DFT results

Formula  Symmetry  Case  Method  Remark  Result
Ba2SnTiO6  Fm-3m  -2% uniaxial strain along [001]  rigid-ion Morse (force field)  -  energy relative to the unstrained cell 2.921 meV/atom; uniaxial stress, positive in tension -3.575 GPa
trigonal YbMg2Sb2  P-3m1  -1.5% biaxial strain in the (0001) plane  DFT-PBEsol  without LO-TO splitting  highest zone-center phonon 254 cm-1
orthorhombic TiPdSi2  Pmc21  -1% biaxial strain in the (010) plane  DFT-PBE  -  longest distance from Si to its first shell of neighbours 2.963 Å; strain normal to the (010) plane 1.417 %
trigonal Zn6S5Te  P3m1  -  DFT-PBEsol  without LO-TO splitting  highest zone-center phonon 339 cm-1